Q: What does r2SCAN, contact part give for tetragonal Al₅Rh₄Fe [P4/mmm, tetragonal] (element: Fe)?
A: The Fe contact hyperfine field Bc is 3.5 T.